First-principles data

1. YV$_{4}$Fe$_{8}$ (I4/mmm, #139), tantalum substituting for vanadium, 1 in every 8 substituted: vdW-DF-cx (remark: doubtful) density of states N(E) averaged over approximately E$_{F}$ ± 0.4 eV 1.175 states/eV per atom, spin polarization around the Fermi energy -6.28 %, cell spin magnetic moment 15.07 μ_B, maximum atom-resolved spin moment 1.267 μ_B
2. CdZn$_{5}$O$_{6}$ (C222, #21), neutral zinc vacancy (site 2 of 3), 24-atom simulation cell: GGA-PBEsol (remark: doubtful: the moment doesn't fit the electron count, so bands are partly filled on this k-mesh) cell spin magnetic moment 1.685 μ_B, maximum atom-resolved spin moment 0.287 μ_B
3. (10$\bar{1}$0) Y$_{3}$Ag$_{2}$Al surface (P$\bar{3}$m1, #164), 4.4-Å-thick slab: r2SCAN+SOC surface energy σ 1.16 J/m2
4. (001) Ti$_{5}$VRh$_{6}$ surface (Immm, #71), 12.1-Å-thick slab: BEEF-vdW work function Φ 4.41 eV
5. Ca$_{3}$Nb$_{2}$O$_{8}$ (C2/m, #12): GGA-PBEsol formation energy per atom -2.97 eV per atom
6. InGaAl4Sb6 (P1), neutral Sb vacancy (site 5 of 6), 24-atom cell, from the pure elements: GGA-PBEsol formation enthalpy 2.72 eV
7. W2VMoS2Te5Se (P1): SG4 (remark: doubtful: it includes the strain energy of another functional's geometry) energy of mixing ΔE$_{mix}$ (reference states: W$_{2}$Mo$_{2}$S$_{2}$Te$_{5}$Se and W$_{2}$V$_{2}$S$_{2}$Te$_{5}$Se, both in space group Cm) 5.337 meV per atom
8. Sr$_{2}$BiSbO$_{6}$ (R3, #146): PBEsol+D3(BJ) (remark: doubtful: the cell and its end members may not have kept one structure) energy of mixing ΔE$_{mix}$ (reference states: SrBiO$_{3}$ and SrSbO$_{3}$, both in space group R3) -124.1 meV per atom
9. Fr$_{5}$HF$_{4}$ (I4/m, #87), neutral fluorine vacancy, 30-atom host supercell, chemical potentials taken from the elemental phases: r²SCAN formation enthalpy 6.02 eV
10. (110) CoPt$_{5}$Cu$_{4}$ surface (P4/mmm, #123), 7.7-Å-thick slab: GGA-PBEsol surface energy σ 2.20 J/m2
11. Sm$_{3}$YRh$_{4}$ (Im$\bar{3}$m, #229): HSE magnetization M 2.14 μB per atom
12. Fe$_{3}$Co$_{3}$Ni$_{2}$ (Fmmm, #69): GGA-PBEsol magnetization M 1.71 μB per atom
13. TiCuGeSi (P4/nmm), neutral Si-on-Cu antisite, 32-atom cell: HSE density of states N(E) averaged over approximately E$_{F}$ ± 0.4 eV 0.227 states/eV per atom
14. Bi$_{6}$WO$_{12}$ (R$\bar{3}$, #148), phosphorus substituting for oxygen (next to 1 W), 1 in every 24 substituted: r²SCAN (remark: doubtful: a label or description may not fit the structure that was computed) average distance from the dopant site to its nearest neighbor 2.580 Å
15. Cs$_{2}$IrPdO$_{6}$ (P$\bar{3}$m1, #164), neutral oxygen vacancy, 30-atom simulation cell: r²SCAN (remark: not the ground state) cell spin magnetic moment 7 μ_B, maximum atom-resolved spin moment 1.226 μ_B
16. Al2SSe2 (I41md), Cl substituting for S, 1 in 6: r²SCAN (remark: doubtful) cell spin magnetic moment 0.333 μ_B, maximum atom-resolved spin moment 0.054 μ_B
17. Mg14InSn (P4/mmm), neutral Mg vacancy (site 3 of 5), 32-atom cell: HSEsol density of states N(E) averaged over approximately E$_{F}$ ± 0.4 eV 0.355 states/eV per atom
18. (10$\bar{1}$0) Mg$_{3}$N$_{2}$ surface (P6$_{3}$/mmc, #194), 9.0-Å-thick slab: HSE12 IP 4.08 eV
19. YNiIn (P$\bar{6}$2m, #189): GGA-PBEsol V/N 19.4 Å³/atom
20. Ti$_{2}$Ru$_{3}$RhAl$_{2}$ (Pmm2, #25), nickel substituting for ruthenium (next to 2 Al, 2 Rh, 4 Ru and 6 Ti), 1 in every 12 substituted: HSE substitution energy E$_{sub}$ 0.83 eV
21. (100) Ti$_{2}$W$_{2}$CN surface (I$\bar{4}$m2, #119), 8.4-Å-thick slab: r2SCAN+SOC work function Φ 3.94 eV
22. In$_{4}$AlP$_{2}$As$_{3}$ (Cm, #8), tin substituting for indium (site 2 of 4), 1 in every 12 substituted: r²SCAN cell parameter a 7.311 Å, cell length b 4.218 Å, cell length c 17.35 Å, average distance from the impurity site to the 4 nearest atoms 2.651 Å, change in average atomic volume 1.128 %
23. ordered ScP$_{0.5}$As$_{0.5}$ (P4/mmm, #123): HISS density of states N(E) averaged over approximately E$_{F}$ ± 0.4 eV 0.055 states/eV per atom
24. La2Ni2Sn (P4/mbm), neutral Ni vacancy, 30-atom cell, from the pure elements: DFT-LDA (remark: doubtful: it includes the strain energy of another functional's geometry) formation enthalpy 0.31 eV
25. Pb$_{2}$SnSe$_{2}$Te (P3m1, #156), bismuth substituting for tin, 1 in every 4 substituted: r²SCAN cell parameter a 4.443 Å, cell length c 10.75 Å, average distance from the impurity site to the 6 nearest atoms 3.096 Å, change in average atomic volume 0.400 %
26. Sc3NO3 (P21/m), (010) surface, 4.7 Å film: r2SCAN+D3(BJ)-ATM IP 5.14 eV
27. La$_{4}$AsTe$_{3}$ (I4/mmm, #139): DFT-LDA density of states N(E) averaged over approximately E$_{F}$ ± 0.4 eV 0.644 states/eV per atom
28. CsKZnSn (Amm2), neutral Cs-on-K antisite, 32-atom cell: r2SCAN+D3(BJ) calculated maximum gap around the Fermi energy 0.644 eV, calculated electronic gap between occupied and empty levels 0.644 eV
29. Rb2VF2Br4 (I4/mmm): GGA-PBEsol V/N 28.8 Å³/atom
30. (100) Ta$_{4}$Mo$_{3}$ surface (C2/m, #12), 5.1-Å-thick slab: r²SCAN calculated bandgap energy 0.00 eV
31. YLu$_{2}$TaO$_{7}$ (Cmcm, #63), neutral lutetium-on-yttrium antisite, 44-atom simulation cell: optPBE-vdW calculated maximum gap around the Fermi energy 3.361 eV, calculated electronic gap between occupied and empty levels 3.361 eV
32. CaCu5-type SrPt$_{5}$, cobalt substituting for platinum (6-fold site), 1 in every 30 substituted: GGA-PBEsol (remark: doubtful) cell spin magnetic moment 1.98 μ_B